crystal	system	method	remark	result
substitutional Sb on the Si site at the MoSi2(001)/Si(110) interface	at a coverage of 0.8 × 10¹⁴ atoms cm⁻²	r2SCAN meta-GGA	an idealized interface; this method failed its lab check	change in n-type Schottky barrier height (doped − undoped) -0.08 eV
Ni3Be on amorphous Al2O3	-	r2SCAN meta-GGA	a learned potential made the glass; this method failed a lab check: effective work function on HfO₂	effective work function 4.479 eV
Rh on O-terminated diamond(111)	-	r²SCAN with HSE06 band edges	this method failed its lab check	n-type barrier height 3.85 eV; p-type barrier height 1.45 eV
R32 Ga7Te10(01-12) on F-43m BeS(110)	-	r²SCAN+rVV10 with HSE06 band edges	-	VBO (Ga7Te10 − BeS) 1.88 eV; CBO (Ga7Te10 − BeS) -0.71 eV
film of MoP(10-11) on YGe(010)	-	r²SCAN+rVV10	-	ideal work of separation 3.24 J/m^2; minimum atom–atom distance between film and substrate 2.51 Å; ΔΦ (MoP relative to YGe) 0.19 eV
C49-TiSi2 on Si(111), with segregated Hf	-	r2SCAN meta-GGA	-	interfacial energy σ 0.95 J/m^2
film of TiSi(110) on trigonal GeO2(10-11)	-	r²SCAN+rVV10	this method failed a lab check: work of separation	ideal work of separation 1.72 J/m^2
film of ThN(100) on SnO(001)	-	r²SCAN+rVV10	-	minimum atom–atom distance between film and substrate 3.42 Å; interface dipole barrier -1.54 eV
film of BaZrO3(110) on Cu(110)	-	r²SCAN+rVV10	an idealized interface; this method failed its lab check	reciprocal of the frozen-ion interface capacitance per unit area -0.8 m²/F; ΔEOT (frozen ions) -0.3 Å
TiSi on a Si(111) substrate, with Pt segregation	-	r²SCAN with HSE06 band edges	this method failed its lab check	n-type barrier height 0.46 eV; p-type barrier height 0.66 eV
LaRh3 on a BeTe(001) substrate	-	r2SCAN meta-GGA	-	interfacial energy σ -0.49 J/m^2
Sc(0001) on TaN(001) (rock salt structure)	-	r²SCAN+rVV10	this method failed its lab check	wetting angle θ 0 deg
SnO(001)/BaSrTi2O6(110) [perovskite (100)] heterojunction	-	r²SCAN+rVV10 with HSE06 band edges	-	VBO (SnO − BaSrTi2O6) 2.05 eV; CBO (SnO − BaSrTi2O6) -1.01 eV
Ag(001) on Ti-terminated PbTiO3(100) (tetragonal perovskite structure)	-	r²SCAN+rVV10	-	interlayer distance at the interface 2.40 Å
film of BiS2(110) on rhombohedral MoS2(0001)	-	r²SCAN+rVV10	-	ideal work of separation 0.31 J/m^2; minimum atom–atom distance between film and substrate 3.21 Å; interface dipole barrier -0.08 eV
Cu2As on InAlP2(110)	-	r²SCAN with HSE06 band edges	this method failed its lab check	n-type barrier height 1.24 eV; p-type barrier height 0.99 eV